According to HISS, MnFe2PtNi2 (P4mm) (remark: not the ground state; doubtful: the cells may be in different spin or electronic states, so their differences needn't come from the stated change) has a mean density of states in a window of roughly ±0.2 eV centred on EF of 0.236 states/eV per atom, a spin polarisation of the electronic states near the Fermi level of -9.16 % and a largest atomic spin magnetic moment of 4.129 Bohr magnetons.
At the HSE06+D3 level, an ultrathin sheet of TeS2 (#5) (1 layer) shows an energy of cleavage of 0.2 J/m².
At the DFT (PBEsol) level, Ti3CoZn2(110) surface (#123) (8.5 Å film) shows a total magnetic moment per atom of 0.1 μ_B/atom.
At the rev-vdW-DF2 level, the (11-20) surface of Ca4N2BrI (R-3m) (7.4 Å film) shows a CBM depth below vacuum of 2.4 eV.
According to DFT-LDA, PuOsB4(010) surface (#65) (4.7 Å film) (remark: not the ground state) has a specific surface energy of 3.2 J/m².
At the OFR2 level, Ni2GeO4 (Fd-3m) shows a calculated maximum gap around the Fermi energy of 1.326 eV and a calculated HOMO-LUMO energy gap ΔEHL of 1.326 eV.
According to DFT-LDA, an As_{Si} center in FeSi (#221) (1 in 16) has a mean density of states in a window of roughly ±0.4 eV centred on EF of 0.616 states/eV per atom.
At the DFT (PBEsol) level, V2Pt3Pd (#65) shows a formation energy of -0.4 eV/atom.
According to PET-OMat-S (machine-learned potential), a Fe_{Ni} center in Ru2NiCuAl4 (#8) (1 in 4) has an energy of substitution of 0.6 eV.
At the PET-OMAD-S (machine-learned potential) level, LaZnSi (#187) shows a mean atomic volume of 22 Å3/atom.
According to r2SCAN meta-GGA, a neutral Vac_{Ba} center (10-fold site) in Ba2ZnS3 (#62) (48-atom cell) (remark: doubtful: the moment doesn't fit the electron count, so bands are partly filled on this k-mesh) has a total spin magnetic moment of the cell of 1.81 Bohr magnetons and a largest atomic spin magnetic moment of 0.142 Bohr magnetons.
At the mTASK level, a neutral Vac_{Mo} center (site 5 of 6) in NbMo11Al4 (#38) (32-atom cell) shows a mean density of states in a window of roughly ±0.4 eV centred on EF of 0.489 states/eV per atom.
At the r2SCAN+SOC level, Hf3Zr2Ge3 (P63/mcm) shows a mean density of states in a window of roughly ±0.4 eV centred on EF of 0.482 states/eV per atom.
At the r2SCAN meta-GGA level, MnPd4(110) surface (#87) (4.3 Å film) (remark: not the ground state) shows a total magnetic moment per atom of 1.0 μ_B/atom.
At the OFR2 level, a N_{C} center (next to 3 Cr and 3 Ti) in TiCr3C2Si2 (#156) (1 in 8) (remark: doubtful) shows a mean density of states in a window of roughly ±0.4 eV centred on EF of 0.674 states/eV per atom, a spin polarisation of the electronic states near the Fermi level of -2.25 %, a total spin magnetic moment of the cell of 5.052 Bohr magnetons and a largest atomic spin magnetic moment of 1.217 Bohr magnetons.
At the HSE06 hybrid DFT level, WMo2O6(100) surface (#136) (9.8 Å film) shows a mean density of states in a window of roughly ±0.2 eV centred on EF of 0.227 states/eV per atom.
According to DFT (PBEsol), ZnIn5Ga4(100) surface (#12) (8.4 Å film) (remark: doubtful) has a mean density of states in a window of roughly ±0.2 eV centred on EF of 0.473 states/eV per atom.
According to HSE06 hybrid DFT, CrMn2Ga(110) surface (#123) (4.0 Å film) has a mean density of states in a window of roughly ±0.2 eV centred on EF of 0.424 states/eV per atom, a spin polarisation of the electronic states near the Fermi level of -4.77 % and a largest atomic spin magnetic moment of 4.410 Bohr magnetons.
At the r2SCAN meta-GGA level, a neutral Ir_{Ga} center in Sr2Ir2GaSi (#99) (24-atom cell, from the pure elements) shows an E_form of 1.8 eV.
According to HSE06 hybrid DFT, the (110) surface of Ca4PdAg (P4/mcc) (10.4 Å film) has a mean density of states in a window of roughly ±0.2 eV centred on EF of 0.517 states/eV per atom.
According to HSEsol, HfPdCu(100) surface (#107) (8.4 Å film) has a work function φ of 4.1 eV.
According to HSE06 hybrid DFT, Ca3Mg4(0001) surface (#176) (10.9 Å film) has a work function φ of 3.3 eV.
At the r2SCAN+SOC level, a neutral Vac_{La} center in LaRhSn3 (#107) (25-atom cell) shows a mean density of states in a window of roughly ±0.4 eV centred on EF of 0.377 states/eV per atom.
At the DFT (PBEsol) level, SnGe3 (#44) shows a formation energy of 0.1 eV/atom.
According to vdW-DF2, the (100) surface of Y2Sc3GaN6 (C2/m) (20.6 Å film) has a CBM depth below vacuum of 3.1 eV.
According to r2SCAN meta-GGA, the (010) surface of Ta4Pd (Fmmm) (6.7 Å film) has a calculated energy gap of 0.0 eV.
According to r2SCAN-L, a neutral Vac_{Te} center (site 1 of 2) in Sc4SbTe3 (#139) (32-atom cell) has a mean density of states in a window of roughly ±0.4 eV centred on EF of 0.714 states/eV per atom.
At the PET-OMat-S (machine-learned potential) level, LaIrNi2 (#160) (remark: without LO-TO splitting) shows a maximum zone-center phonon frequency (no LO-TO splitting) of 245 cm⁻¹.
According to mTASK, a neutral Sc vacancy (13-fold site) in Sc4Ir2Pt (R-3m) (28-atom cell) has a mean density of states in a window of roughly ±0.4 eV centred on EF of 0.484 states/eV per atom.
According to r2SCAN+D3(BJ), In2SeS (#186) has a mean atomic volume of 28 Å3/atom.
According to HSE06 hybrid DFT, Sn5SiN8 (Pm) has a mean atomic volume of 15 Å3/atom.
According to BEEF-vdW, a neutral Zn vacancy (site 3 of 4) in Mg4Zn4S7Se (P3m1) (48-atom cell) has a total spin magnetic moment of the cell of 1.963 Bohr magnetons and a largest atomic spin magnetic moment of 0.280 Bohr magnetons.